NbP (I41md), -2% uniaxial strain along [001] | DFT (PBEsol) | energy relative to the unstrained cell 4.766 meV/atom | uniaxial stress, positive in tension -4.523 GPa
WMoO6 (P4mm), [100] axis strained uniaxially by +0.8% | MACE-MPA-0 (machine-learned potential) | energy relative to the unstrained cell 0.535 meV/atom | uniaxial stress, positive in tension 1.480 GPa
zinc silicon nitride (ZnSiN2) (R3m), biaxial ε∥ = -1%, (0001) plane | DFT (PBE) | energy relative to the unstrained cell 2.733 meV/atom | mean in-plane stress, positive in tension -3.969 GPa
zinc-blende GaAs (F-43m), -3% biaxial strain in the (001) plane | GFN1-xTB (tight binding) | energy relative to the unstrained cell 12.12 meV/atom | mean in-plane stress, positive in tension -2.817 GPa
TiAsCl (P3m1), (0001) biaxial strain, ε∥ = +3%, ε⊥ = 0 | r2SCAN+rVV10 | energy relative to the unstrained cell 13.91 meV/atom | mean in-plane stress, positive in tension 3.398 GPa
silicon(IV) oxide (SiO2) (Fddd), [001] axis strained uniaxially by +2.4% | Tersoff (force field) | energy relative to the unstrained cell 1.984 meV/atom | uniaxial stress, positive in tension 1.820 GPa
SnGeSe4 (P-3m1), biaxial ε∥ = -1%, (0001) plane | r2SCAN+D3(BJ) | energy relative to the unstrained cell 2.364 meV/atom | mean in-plane stress, positive in tension -1.492 GPa
KAgBr2 (P-3m1), -1.5% biaxial strain in the (0001) plane | DFT (PBEsol) | energy relative to the unstrained cell 1.896 meV/atom | mean in-plane stress, positive in tension -0.694 GPa
HfSnS2Te2, 2D sheet, uniaxially strained in-plane by +3%, normal to a shortest lattice vector | DFT (PBEsol) (remark: doubtful) | energy relative to the unstrained cell 4.992 meV/atom
Sc2GaAlO6 (P-6m2), biaxial ε∥ = -3.6%, (11-20) plane | DFT (PBEsol) (remark: doubtful) | energy relative to the unstrained cell 26.78 meV/atom
Ge3Si (P3m1), biaxial ε∥ = -1.5%, (0001) plane | rSCAN | energy relative to the unstrained cell 6.549 meV/atom | mean in-plane stress, positive in tension -3.208 GPa
CoPtNi2Si4 (P21/m), +1.6% biaxial strain in the (001) plane, other dimensions held | GFN1-xTB (tight binding) (remark: doubtful: it relaxed to a cell whose proportions differ from the given one's by over 8%) | energy relative to the unstrained cell 6.571 meV/atom | mean in-plane stress, positive in tension 4.244 GPa